Simulation summary

Formula & Space group & Case & Theory & Remark & Defect formation energy [eV] \\
\hline
Al$_{2}$GaO$_{6}$Sc & R3 & $\mathrm{Vac_{O}}^{0}$ (site 1 of 2), supercell size: 40 atoms, reference: pure elements & rSCAN & doubtful: it includes the strain energy of another functional's geometry & 6.91 \\
φ-AgIn$_{2}$ & - & $\mathrm{In_{i}}^{0}$, in the silver-rich limit, using a cell of 24 atoms & DFT-r2SCAN & doubtful: it includes the strain energy of another functional's geometry & 0.59 \\
BiSbSe$_{4}$Sn & R3m & $\mathrm{Se_{Bi}}^{0}$, supercell size: 28 atoms, reference: pure elements & SevenNet-l3i5 (machine-learned potential) & doubtful: it includes the strain energy of another functional's geometry & 1.17 \\
InGaN2 & P3m1 & neutral N vacancy (next to 3 Ga and 1 In), 36-atom cell, from the pure elements & PET-OMat-S (machine-learned potential) & - & 1.97 \\
SSe$_{3}$W$_{2}$ & P-6m2 & $\mathrm{F_{i}}^{0}$, supercell size: 36 atoms, reference: pure elements & DFT (LDA) & doubtful: it includes the strain energy of another functional's geometry & 0.07 \\
ScAl2N3 & Immm & neutral Sc-on-Al antisite, 30-atom cell, from the pure elements & DFT-r2SCAN & - & -1.01 \\
Ge$_{2}$Si$_{2}$TiV & F222 & $\mathrm{Va_{Ge}}^{0}$, supercell size: 36 atoms, reference: pure elements & DFT-r2SCAN & - & 1.17 \\
Al2Se3 & Cc & neutral Se vacancy (site 2 of 3), 30-atom cell, Al-rich & MACE-MPA-0+D3(BJ) (machine-learned potential) & - & 2.19 \\
Cl$_{6}$Cs$_{5}$Rb & P-3m1 & $\mathrm{Vac_{Cl}}^{0}$ (site 1 of 3), supercell size: 36 atoms, reference: pure elements & r²SCAN+D3(BJ)-ATM & doubtful: it includes the strain energy of another functional's geometry & 4.85 \\
ClNa & - & $\mathrm{Vac_{Na}}^{0}$, in the sodium-rich limit, using a cell of 32 atoms & DFT-PBEsol & - & 5.03 \\
Al$_{2}$AsP & P3m1 & $\mathrm{Vac_{Al}}^{0}$ (next to 3 As and 1 P), supercell size: 32 atoms, reference: pure elements & DFT-PBE & doubtful: it includes the strain energy of another functional's geometry & 3.68 \\
Pt$_{2}$Si & P31m & $\mathrm{Pt_{Si}}^{0}$ (site 2 of 2), in the silicon-rich limit, using a cell of 27 atoms & PET-OMAD-S (machine-learned potential) & - & 4.35 \\
TaC & P63/mmc & neutral C vacancy, 32-atom cell, C-rich & DFT-PBE & - & 1.63 \\
MgO$_{2}$Zn & C2/m & $\mathrm{Vac_{Mg}}^{0}$ (site 2 of 2), supercell size: 32 atoms, reference: pure elements & DFT (LDA) & - & 8.72 \\
Li4RhH4 & I4/m & neutral H vacancy, 36-atom cell, from the pure elements & AM05 & doubtful: it includes the strain energy of another functional's geometry & 0.97 \\
4H-Se$_{2}$Sn & - & $\mathrm{Vac_{Se}}^{0}$ (site 1 of 2), in-plane strain: -3% biaxial, plane: (0001), cell size: 24 atoms, μ_Se at the Se-rich limit & SCAN & doubtful: it includes the strain energy of another functional's geometry & 1.31 \\
hexagonal delafossite CuO$_{2}$Sc & - & $\mathrm{Cu_{Sc}}^{0}$, supercell size: 32 atoms, reference: pure elements & SevenNet-l3i5 (machine-learned potential) & - & 7.75 \\
BiSb$_{3}$Te$_{6}$ & P1 & $\mathrm{Te_{Sb}}^{0}$ (site 1 of 3), supercell size: 30 atoms, reference: pure elements & r²SCAN+D3(BJ) & doubtful & 0.97 \\
Bi6TeSe5 & P3m1 & neutral Se-on-Bi antisite (site 1 of 6), 36-atom cell, from the pure elements & PET-OMAD-S+D3(BJ) (machine-learned potential) & - & -0.35 \\
Ge$_{2}$HfO$_{8}$Ti & Immm & $\mathrm{Vac_{O}}^{0}$ (next to 1 Ge, 1 Hf and 1 Ti), supercell size: 36 atoms, reference: pure elements & DFT-PBEsol & doubtful: it includes the strain energy of another functional's geometry & 4.54 \\
AgMg$_{14}$Sb & P-6m2 & $\mathrm{Sb_{Mg}}^{0}$ (next to 2 Ag and 10 Mg), supercell size: 32 atoms, reference: pure elements & MACE-MPA-0 (machine-learned potential) & - & -0.32 \\
Al$_{2}$InO$_{6}$Sc & R3 & $\mathrm{Vac_{In}}^{0}$, supercell size: 40 atoms, reference: pure elements & DFT-r2SCAN & - & 8.60 \\
GeP$_{3}$ & R-3m & $\mathrm{Ge_{P}}^{0}$, in the germanium-rich limit, using a cell of 32 atoms & PET-MAD-S 1.6 (machine-learned potential) & - & 0.42 \\
C$_{2}$NbTa & P-6m2 & $\mathrm{Nb_{Ta}}^{0}$, supercell size: 36 atoms, reference: pure elements & MACE-MPA-0 (machine-learned potential) & - & 0.05 \\